Computed values

| Formula | Symmetry | Functional | ε″ (interband, 0.5 eV) | ε″ (interband, 0.75 eV) | ε″ (interband, 1 eV) | ε″ (interband, 1.25 eV) | ε″ (interband, 1.5 eV) | ε″ (interband, 2 eV) |
|---|---|---|---|---|---|---|---|---|
| monoclinic Au2Pd3Sc2 | C2/m | r2SCAN meta-GGA | 52 | 32 | 30 | 23 | 19 | 16 |